formula, case, theory, remark, result
decomposition of surface-bound CHNH to surface-bound HCN and hydrogen adatom on Mo(321), -, r2SCAN+rVV10//rev-vdW-DF2, not checked against measurements, "surface reaction energy ΔE, each adsorbate in its own cell -0.88 eV"
cubic BAs, "Fe substitutional on B (FeB), defects of charge +1 at 1×10²⁰ cm⁻³, 300 K, single-mode relaxation time approximation, no scattering by free electrons or holes", PBEsol (partly with r2SCAN force constants) + T-matrix and Boltzmann transport, "the same calculation in r2SCAN missed its lab check on dopants that give free carriers; from a small supercell, whose images affect the defect strongly", frequency below which phonons carry 50% of the heat 3.6 THz; phonon MFP at 50% thermal conductivity accumulation 220 nm
clean Si(100)-p(2×2) with buckled dimers, "Cl atom (bonded to Si of the surface; one of 2 alike) of intact adsorbed InCl3, at a coverage of 0.85/nm²", HSE06 ΔSCF on r2SCAN+rVV10 geometries, "its lab check passed, but had no case like this; partly dissociated, with a bond stretched by over 18%; at best metastable, as a reacted form is lower", "EB(Cl 2p3/2) (adsorbate-free surface E_vac = 0, calibrated to one experimental line) 204.10 eV"
"As dangling bond (backed by one Al, one Ga and one In) with added H near the interface of Al2O3 on As-terminated In0.5Ga0.5As(001)", "interface 1 (Al2O3 on the upper As-terminated In0.5Ga0.5As(001) face), 1.1 Å into the In0.5Ga0.5As", r2SCAN, one site in one model; a lower structure may be missing; not checked against measurements, "final-minus-initial energy of the passivation reaction, exchanging atoms with molecular H2, at EF = Ev + Eg/2 of In0.5Ga0.5As -0.31 eV"
amorphous Al2O3 with 7.2 OH/nm², "reaction O-H* + Mo(NMe2)4 → O-Mo(NMe2)3* + HNMe2 (Mo(NMe2)4 = tetrakis(dimethylamido)molybdenum) at a full inhibitor layer of (dimethylamino)trimethylsilane (bound by SiMe3(NMe2) + H* → SiC3H9* + C2H7N; 2.7 per nm²), less one molecule per cell,, surface cell area 1.11 nm², p = 10 Pa", transition-state theory on rev-vdW-DF2//r2SCAN+rVV10, not checked against measurements; its electronic state is in doubt; one patch of a glass that a learned potential made; the slab has a lower form; with estimated vibrations, "log10 of the site-normalized net reaction rate in s⁻¹ at 150 °C, with competing channels neglected -10.6; log10 of the site-normalized net reaction rate in s⁻¹ at 250 °C, with competing channels neglected -9.5; log10 of the site-normalized net reaction rate in s⁻¹ at 350 °C, with competing channels neglected -8.7"
"4H-SiC(0001), with one H on each top Si atom", "reaction Si-H* + Ru(EtCp)2 → Si-Ru(EtCp)* + EtCpH (Ru(EtCp)2 = bis(ethylcyclopentadienyl)ruthenium), 0.98 nm² cell", rev-vdW-DF2//r2SCAN+rVV10, r2SCAN+rVV10 missed its lab check on barriers; a lower path may exist; crowded by its periodic images; on the hexagonally stacked one of this polytype's two terraces; the saddle covers only part of the step; the saddle may be that of another motion, Ea from the adsorbed state 3.28 eV
gaseous RuI(CO)2⁺, "singlet, cation of: dicarbonyliodoruthenium", r2SCAN-D4//ωB97X-D3(BJ), -, triplet energy relative to the singlet (without ZPE) 0.41 eV
low-density a-InGaZnO4 (ρ = 4.75 g/cm³), "O atom (bonded to 1 Ga and 2 Zn; to 2 Ga and 2 Zn without the defect; 2.38 Å from the defect) at an O vacancy (charge +2; the missing O was bonded to 1 In, 1 Ga and 1 Zn; nearest metals In at 2.4 Å, Zn at 2.5 Å, Ga at 3.0 Å, Ga at 3.4 Å and Zn at 3.8 Å)", LAK on r2SCAN geometries, such values missed their lab check; a learned potential made the glass; includes a lasting rearrangement of the glass, ¹⁷O QCC (C_Q) 4.23 MHz